DFT results

Formula  Space group  System  Method  Result
IrLi$_{2}$AgH$_{6}$  P-3m1, No. 164  -  SG4  elastic stiffness constant C$_{13}$ 1.85 GPa; elastic stiffness constant C$_{33}$ 195.4 GPa; elastic stiffness constant C$_{44}$ 1.57 GPa; ν (Hill average) 0.319
CoAgRb$_{2}$Cl$_{6}$  P-3m1, No. 164  -  PBEsol  elastic stiffness constant C$_{13}$ 2.02 GPa; elastic stiffness constant C$_{33}$ 31.51 GPa; elastic stiffness constant C$_{44}$ 2.22 GPa; ν (Hill average) 0.294
RuSr$_{2}$LiO$_{6}$  I4/m, No. 87  -  r2SCAN  elastic stiffness constant C$_{13}$ 80.59 GPa; elastic stiffness constant C$_{33}$ 125.1 GPa; elastic stiffness constant C$_{44}$ 35.29 GPa; largest local spin magnetic moment μ$_{spin}$ 0.615 μB; ν (Hill average) 0.331; longitudinal acoustic velocity (polycrystalline average) 5.343 km/s
MgCd3Zn2S6  P3m1  on the lattice of MgCd3Zn2Se6  PBEsol  elastic stiffness constant C$_{13}$ 14.40 GPa; elastic stiffness constant C$_{33}$ 73.17 GPa; elastic stiffness constant C$_{44}$ 19.17 GPa; ν (Hill average) 0.234; longitudinal acoustic velocity (polycrystalline average) 4.071 km/s; polycrystalline shear wave velocity 2.400 km/s
CuCrV$_{2}$  P4/mmm, No. 123  -  HSE06  elastic stiffness constant C$_{13}$ 171.7 GPa; elastic stiffness constant C$_{33}$ 313.2 GPa; elastic stiffness constant C$_{44}$ 86.99 GPa; ν (Hill average) 0.344; longitudinal acoustic velocity (polycrystalline average) 6.561 km/s; polycrystalline shear wave velocity 3.200 km/s
Zn$_{5}$BeS$_{5}$Se  P3m1, No. 156  -  PBEsol  elastic stiffness constant C$_{13}$ 45.57 GPa; elastic stiffness constant C$_{33}$ 160.3 GPa; elastic stiffness constant C$_{44}$ 29.36 GPa; ν (Hill average) 0.306; longitudinal acoustic velocity (polycrystalline average) 5.441 km/s; polycrystalline shear wave velocity 2.877 km/s
SnCuPd$_{2}$  P4/mmm, No. 123  -  PBEsol  elastic stiffness constant C$_{13}$ 143.1 GPa; elastic stiffness constant C$_{33}$ 221.3 GPa; elastic stiffness constant C$_{44}$ 64.88 GPa; ν (Hill average) 0.353; longitudinal acoustic velocity (polycrystalline average) 4.680 km/s; polycrystalline shear wave velocity 2.228 km/s
GeCO4  I-4  -  PBEsol  elastic stiffness constant C$_{13}$ 53.45 GPa; elastic stiffness constant C$_{33}$ 101.3 GPa; elastic stiffness constant C$_{44}$ 48.79 GPa; ν (Hill average) 0.239; longitudinal acoustic velocity (polycrystalline average) 5.476 km/s; polycrystalline shear wave velocity 3.205 km/s
CdLiBN$_{2}$  I-4m2, No. 119  -  r2SCAN  elastic stiffness constant C$_{13}$ 70.82 GPa; elastic stiffness constant C$_{33}$ 148.8 GPa; elastic stiffness constant C$_{44}$ 9.78 GPa; ν (Hill average) 0.393; longitudinal acoustic velocity (polycrystalline average) 5.496 km/s; polycrystalline shear wave velocity 2.308 km/s
ScSrS$_{2}$  R-3m, No. 166  on the lattice of CaScS2  HSE06  elastic stiffness constant C$_{13}$ 84.24 GPa; elastic stiffness constant C$_{33}$ 171.1 GPa; elastic stiffness constant C$_{44}$ 91.51 GPa; ν (Hill average) 0.263; longitudinal acoustic velocity (polycrystalline average) 6.783 km/s; polycrystalline shear wave velocity 3.849 km/s
Ga$_{4}$Fe$_{3}$Mn  P4/mmm, No. 123  -  PBEsol  elastic stiffness constant C$_{13}$ 154.5 GPa; elastic stiffness constant C$_{33}$ 242.2 GPa; elastic stiffness constant C$_{44}$ 127.7 GPa; largest local spin magnetic moment μ$_{spin}$ 2.235 μB; ν (Hill average) 0.299; longitudinal acoustic velocity (polycrystalline average) 5.833 km/s
Al$_{5}$CoRh$_{4}$  P4/mmm, No. 123  -  PBEsol  elastic stiffness constant C$_{13}$ 139.4 GPa; elastic stiffness constant C$_{33}$ 349.0 GPa; elastic stiffness constant C$_{44}$ 124.4 GPa; largest local spin magnetic moment μ$_{spin}$ 0.331 μB; ν (Hill average) 0.268; longitudinal acoustic velocity (polycrystalline average) 6.769 km/s
Yb$_{2}$O$_{2}$Se  P-3m1, No. 164  at 3 GPa  r2SCAN  elastic stiffness constant C$_{13}$ 90.99 GPa; elastic stiffness constant C$_{33}$ 249.0 GPa; elastic stiffness constant C$_{44}$ 93.60 GPa; ν (Hill average) 0.268; longitudinal acoustic velocity (polycrystalline average) 5.106 km/s; polycrystalline shear wave velocity 2.873 km/s
ZnBe$_{2}$CdS$_{4}$  P3m1, No. 156  -  PBEsol  elastic stiffness constant C$_{13}$ 47.55 GPa; elastic stiffness constant C$_{33}$ 181.6 GPa; elastic stiffness constant C$_{44}$ 28.42 GPa; ν (Hill average) 0.305; longitudinal acoustic velocity (polycrystalline average) 5.749 km/s; polycrystalline shear wave velocity 3.047 km/s
Ir$_{2}$RuTi  P4/mmm, No. 123  -  r2SCAN  elastic stiffness constant C$_{13}$ 234.8 GPa; elastic stiffness constant C$_{33}$ 441.8 GPa; elastic stiffness constant C$_{44}$ 212.2 GPa; ν (Hill average) 0.281; longitudinal acoustic velocity (polycrystalline average) 5.731 km/s; polycrystalline shear wave velocity 3.162 km/s
PbHfMg$_{2}$  P4/mmm, No. 123  -  HSE06  elastic stiffness constant C$_{13}$ 36.11 GPa; elastic stiffness constant C$_{33}$ 110.5 GPa; elastic stiffness constant C$_{44}$ 48.02 GPa; ν (Hill average) 0.234; longitudinal acoustic velocity (polycrystalline average) 3.909 km/s; polycrystalline shear wave velocity 2.302 km/s
ZrCdN$_{2}$  I4$_{1}$/amd, No. 141  -  LDA  elastic stiffness constant C$_{13}$ 142.2 GPa; elastic stiffness constant C$_{33}$ 218.7 GPa; elastic stiffness constant C$_{44}$ 94.33 GPa; ν (Hill average) 0.303; longitudinal acoustic velocity (polycrystalline average) 6.425 km/s; polycrystalline shear wave velocity 3.413 km/s
LaKS$_{2}$  R-3m, No. 166  -  r2SCAN  elastic stiffness constant C$_{13}$ 22.45 GPa; elastic stiffness constant C$_{33}$ 56.48 GPa; elastic stiffness constant C$_{44}$ 22.64 GPa; ν (Hill average) 0.246; longitudinal acoustic velocity (polycrystalline average) 4.600 km/s; polycrystalline shear wave velocity 2.671 km/s
PdSe  P6$_{3}$/mmc, No. 194  -  BEEF-vdW  elastic stiffness constant C$_{13}$ 79.28 GPa; elastic stiffness constant C$_{33}$ 143.2 GPa; elastic stiffness constant C$_{44}$ 12.51 GPa; ν (Hill average) 0.456
BiSrCs  P4/nmm, No. 129  at 3 GPa  SG4  elastic stiffness constant C$_{13}$ 20.52 GPa; elastic stiffness constant C$_{33}$ 40.52 GPa; elastic stiffness constant C$_{44}$ 1.26 GPa; ν (Hill average) 0.406
Fe$_{4}$Mn$_{2}$SiGe  P4/mmm, No. 123  -  PBEsol  elastic stiffness constant C$_{13}$ 239.8 GPa; elastic stiffness constant C$_{33}$ 283.9 GPa; elastic stiffness constant C$_{44}$ 178.8 GPa; largest local spin magnetic moment μ$_{spin}$ 2.603 μB; ν (Hill average) 0.365; longitudinal acoustic velocity (polycrystalline average) 6.510 km/s
PbSr$_{3}$S$_{4}$  P4/mmm, No. 123  on the lattice of Sr3CaS4  r2SCAN  elastic stiffness constant C$_{13}$ 20.83 GPa; elastic stiffness constant C$_{33}$ 144.6 GPa; elastic stiffness constant C$_{44}$ 22.90 GPa; ν (Hill average) 0.259; longitudinal acoustic velocity (polycrystalline average) 4.803 km/s; polycrystalline shear wave velocity 2.738 km/s
GaFeCr$_{2}$N  P4/mmm, No. 123  -  LDA  elastic stiffness constant C$_{13}$ 150.0 GPa; elastic stiffness constant C$_{33}$ 501.2 GPa; elastic stiffness constant C$_{44}$ 120.8 GPa; largest local spin magnetic moment μ$_{spin}$ 0.950 μB; MAE per atom (> 0 for easy axis) 0.006 meV/atom; K$_{u}$ 0.098 MJ/m³
Al$_{2}$Sc$_{2}$BaO$_{7}$  P6$_{3}$/m, No. 176  at 4.5 GPa  r2SCAN  elastic stiffness constant C$_{13}$ 95.94 GPa; elastic stiffness constant C$_{33}$ 298.3 GPa; elastic stiffness constant C$_{44}$ 67.91 GPa; ν (Hill average) 0.305; longitudinal acoustic velocity (polycrystalline average) 7.859 km/s; polycrystalline shear wave velocity 4.163 km/s